Simulation summary

elementary step Mo(CH<sub>2</sub>CHCHCH<sub>2</sub>)<sub>3</sub>* → Mo(CH<sub>2</sub>CHCHCH<sub>2</sub>)<sub>2</sub>* + CH<sub>2</sub>CHCHCH<sub>2</sub>* on Mo(110) at an O precoverage of 11.4 nm⁻², surface cell area 1.75 nm² | harmonic transition-state theory on rev-vdW-DF2 (remark: this method missed its lab check on clean surfaces' barriers; the layer has a lower arrangement that the search missed; the barrier may be far too high, as the path may not begin at the reactant's lowest pose; the layer rearranges into a higher form than its reference, and a lower one may exist; only an estimate, as no saddle converged; may be too fast, as any rise to the separated fragments isn't counted) | log10 of the forward rate coefficient in s⁻¹ at 200 °C -8.4 | log10 of the forward rate coefficient in s⁻¹ at 300 °C -4.5 | log10 of the forward rate coefficient in s⁻¹ at 400 °C -1.8
ordered AlSb<sub>0.75</sub>As<sub>0.25</sub> (P-43m), Fe interstitial defect, alloy with an ordered atomic arrangement | HSE06 | nearest-neighbor Fe-Al distance (charge state +1) 2.73 angstrom | nearest-neighbor Fe-Al distance (charge state 0) 2.72 angstrom
B4 ZnO, Co substitutional on Zn, charge state 0, 3 unpaired spins, defect concentration 1e20 cm⁻³, isotropic average | PBEsol (partly with r2SCAN force constants) + T-matrix and Boltzmann transport (remark: the same calculation in r2SCAN missed its lab check; leaves out scattering by the defect's spin or reorientation; the change in the bonds probably reaches beyond the atoms calculated; sensitive to a small gap between the defect's levels) | lattice thermal conductivity (LTC) at T = 200 K 76.1 W/mK | lattice thermal conductivity (LTC) at T = 400 K 31.2 W/mK | lattice thermal conductivity (LTC) at T = 600 K 18.5 W/mK
diamond-cubic Ge (Fd-3m), complex of substitutional Ga and substitutional Sb, at the measured lattice, charge 0, atom: Ga with 3 Ge at 2.41 Å and 1 Sb at 2.61 Å, part of the defect | PBEsol ΔSCF on r2SCAN geometries (remark: such values missed their lab check, which had only other elements; one k-point can split like atoms by about 0.3 eV) | Ga 2p core-level shift with respect to Ga_Ge in the -1 charge state 0.40 eV